Computed values

Crystal & Space group & System & Theory & Remark & Result \\
\hline
Ag at the Σ9 (111)/(-1-15)[1-10] asymmetric tilt grain boundary in fcc Cu & - & substituting for Cu, 3.01 solute atoms per nm² & LAK + Landauer transport & the same calculation in r2SCAN missed its lab check on pure metals' clean boundaries; a lower structure may exist; may not be converged & change in specific resistance relative to the clean grain boundary 0.014 fΩ m²; AR 0.160 fΩ m²; mean electron reflectance with the (111) grain as the incident side 14.8 %; mean electron reflectance with the (-1-15) grain as the incident side 15.7 %; area-normalized Landauer conductance 0.9504 ×10¹⁵ S/m² \\
gas-phase dissociative electron attachment e⁻ + ZrCpBr2 → ZrCpBr⁻ + Br & - & - & B2GP-PLYP-D3(BJ)//ωB97X-D3(BJ) & not checked against measurements; a ground state's spin is unsure & thermodynamic energy threshold E_thr at 0 K 3.77 eV \\
InNi2Sc & No. 225 & r2SCAN structure & HSE06 + Boltzmann transport with a constant mean free path & not checked against measurements & orbital MR (B ⊥ I, Bλ = 100 T nm, three-axis average) 0.81 %; orbital MR (B ⊥ I, Bλ = 1000 T nm, three-axis average) 25 %; three-axis-averaged longitudinal orbital magnetoresistance at Bλ = 100 T·nm 0.27 %; three-axis-averaged longitudinal orbital magnetoresistance at Bλ = 1000 T·nm 7.7 % \\
gaseous S2⁻ & - & doublet, anion of: disulfur & ωB97X-D3(BJ) & - & Hirshfeld partial charge on each sulfur atom -0.50 e; Hirshfeld ρs per S atom 0.50 \\